First-principles data

Q: What does PET-MAD-S 1.6 (machine-learned potential) give for a neutral Al vacancy defect in AlGa₃P₂Sb₂ [Cmm2, no. 35] (32-atom cell, μ_i = μ_i(pure element))?
A: The defect formation energy is 2.5 eV.

Q: What does PBEsol give for a neutral Co antisite on the In site (next to 1 Co, 4 Hf, 5 In and 2 Zr) in In₅Co₂Zr₂Hf₂ [P2/m, no. 10] (33-atom cell, μ_i = μ_i(pure element))?
A: The defect formation energy is 1.5 eV.

Task: estimate the rVV10 result for a neutral Zr vacancy defect in ordered ZrBr₂.₅Cl₀.₅ [Amm2, no. 38] (32-atom cell, μ_i = μ_i(pure element)).
Answer: defect formation energy 1.2 eV

Q: What does r2SCAN give for a neutral Pt vacancy defect (next to 2 Mn, 8 Pt and 2 Y) in Pt₆MnY [P4/mmm, no. 123] (32-atom cell, μ_i = μ_i(pure element)) (remark: doubtful: it includes the strain energy of another functional's geometry)?
A: The defect formation energy is 1.4 eV.

Task: estimate the optB86b-vdW result for a neutral Hf vacancy defect in ordered Hf₀.₅Zr₀.₅O₂ [I4₁md, no. 109] (24-atom cell, μ_i = μ_i(pure element)) (remark: doubtful: it includes the strain energy of another functional's geometry).
Answer: defect formation energy 17.3 eV

Q: What does HSE06 give for a neutral Nb vacancy defect in TiNb₂HfO₈ [C2, no. 5] (36-atom cell, μ_i = μ_i(pure element)) (remark: doubtful: it includes the strain energy of another functional's geometry)?
A: The defect formation energy is 1.9 eV.

Q: What does r2SCAN+D3(BJ) give for a neutral Zn antisite on the Pt site (7-fold site) in Zn₇Pt₄Ba₃ [P1̄, no. 2] (28-atom cell, μ_i = μ_i(pure element))?
A: The defect formation energy is 1.7 eV.

Q: What does PBEsol give for a neutral Zr vacancy defect in Ga₂InZr₂ [P4/mbm, no. 127] (30-atom cell, μ_i = μ_i(pure element))?
A: The defect formation energy is 2.6 eV.

Q: What does PBEsol give for a neutral Al vacancy (next to 4 Sb) in GaAl4PSb4 [Cm] (30-atom cell, from the pure elements)?
A: The defect formation energy is 2.4 eV.

Q: What does r2SCAN give for a neutral Ti antisite on the Ir site in Zn₂Co₂Ir₂TiZr [P4̄m2, no. 115] (32-atom cell, μ_i = μ_i(pure element))?
A: The defect formation energy is 2.0 eV.

Q: What does HSE06+D3(BJ) give for a neutral P vacancy defect in SbP [R3m, no. 160] (Sb-rich environment, 32 atoms per supercell) (remark: doubtful: it includes the strain energy of another functional's geometry)?
A: The defect formation energy is 1.8 eV.

Q: What does LDA give for a neutral Ir vacancy defect (site 1 of 3) in Ir₄Y₂Ge₃Si [P4̄m2, no. 115] (30-atom cell, μ_i = μ_i(pure element)) (remark: doubtful: it includes the strain energy of another functional's geometry)?
A: The defect formation energy is 1.6 eV.

Q: What does LDA give for a neutral Ge vacancy in Zn2GeO4 [R-3] (42-atom cell, from the pure elements) (remark: doubtful: it includes the strain energy of another functional's geometry)?
A: The defect formation energy is 10.1 eV.

Q: What does SevenNet-0 (machine-learned potential) give for a neutral Ca vacancy defect in ordered Sr₀.₅Ca₀.₅Ga₂ [F4̄3m, no. 216] (48-atom cell, μ_i = μ_i(pure element))?
A: The defect formation energy is 1.1 eV.

Q: What does PBEsol give for a neutral S vacancy (next to 1 Cd, 2 Hg and 1 Zn) in Cd2HgZnS4 [P1] (32-atom cell, from the pure elements)?
A: The defect formation energy is 1.9 eV.

Q: What does N12 give for a neutral Ni vacancy defect (site 5 of 5) in GaNi₁₄V [P4/mmm, no. 123] (32-atom cell, μ_i = μ_i(pure element)) (remark: doubtful: it includes the strain energy of another functional's geometry)?
A: The defect formation energy is 1.9 eV.

Q: What does AM05 give for a neutral Ti vacancy defect (8-fold site) in Ga₃Nb₃Ti₇Sb₃ [P6̄2m, no. 189] (32-atom cell, μ_i = μ_i(pure element)) (remark: doubtful: it includes the strain energy of another functional's geometry)?
A: The defect formation energy is 1.9 eV.

Task: estimate the PBEsol result for a neutral Mn vacancy defect in Mn₂TiSb [Fm3̄m, no. 225] (32-atom cell, μ_i = μ_i(pure element)).
Answer: defect formation energy 0.4 eV

Task: estimate the PET-OMat-S (machine-learned potential) result for a neutral Rh vacancy in Mo2IrRh [Pmm2] (32-atom cell, from the pure elements).
Answer: defect formation energy 3.0 eV

Task: estimate the WC result for a neutral Cs vacancy defect in CsH [P6̄m2, no. 187] (Cs-rich environment, 36 atoms per supercell) (remark: doubtful: it includes the strain energy of another functional's geometry).
Answer: defect formation energy 2.8 eV

Q: What does r2SCAN give for a neutral native Sb interstitial in Al₆As₅Sb [R3, no. 146] (48-atom cell, μ_i = μ_i(pure element))?
A: The defect formation energy is 3.9 eV.

Q: What does PET-OMat-S (machine-learned potential) give for a neutral Fe-on-Co antisite (8-fold site) in FeCoAl [P3m1] (36-atom cell, from the pure elements)?
A: The defect formation energy is 0.5 eV.

Q: What does PBEsol give for a neutral Mn-on-W antisite in MnWO4 [P-1] (36-atom cell, from the pure elements)?
A: The defect formation energy is 1.4 eV.

Q: What does r2SCAN give for a neutral Sn vacancy defect (site 3 of 3) in Sn₃PdLa₄ [Pmm2, no. 25] (32-atom cell, μ_i = μ_i(pure element))?
A: The defect formation energy is 2.2 eV.

Q: What does r2SCAN give for a neutral native Zr interstitial in Al₂RhZr [P4/mmm, no. 123] (32-atom cell, μ_i = μ_i(pure element))?
A: The defect formation energy is 4.6 eV.

Task: estimate the r2SCAN+SOC result for a neutral P vacancy defect in RhRuBaP₂ [I4̄m2, no. 119] (25-atom cell, μ_i = μ_i(pure element)) (remark: doubtful: it includes the strain energy of another functional's geometry).
Answer: defect formation energy 3.6 eV

Q: What does r2SCAN+SOC give for a neutral Mo vacancy defect in Mo₂WTi₃B₄ [Amm2, no. 38] (30-atom cell, μ_i = μ_i(pure element)) (remark: doubtful: it includes the strain energy of another functional's geometry)?
A: The defect formation energy is 4.7 eV.

Q: What does PBEsol give for a neutral Te vacancy defect in Ag₃Te [C2/m, no. 12] (Te-rich environment, 32 atoms per supercell)?
A: The defect formation energy is 1.1 eV.

Task: estimate the r2SCAN result for a neutral Al interstitial in TiAl [P3m1] (40-atom cell, Al-rich) (remark: doubtful: a label or description may not fit the structure that was computed).
Answer: defect formation energy 2.4 eV

Q: What does optB88-vdW give for a neutral Si vacancy defect (site 3 of 8) in SnSi₂ [Pm, no. 6] (Sn-rich environment, 24 atoms per supercell)?
A: The defect formation energy is 1.7 eV.

Task: estimate the OFR2 result for a neutral Ni antisite on the Cu site (14-fold site) in Cu₈Ni₄Y [C2/m, no. 12] (26-atom cell, μ_i = μ_i(pure element)) (remark: doubtful: it includes the strain energy of another functional's geometry).
Answer: defect formation energy 0.0 eV

Q: What does r2SCAN+D3(BJ)-ATM give for a neutral Y antisite on the Sc site in GaSc₂YN [P4/mmm, no. 123] (30-atom cell, μ_i = μ_i(pure element))?
A: The defect formation energy is 0.4 eV.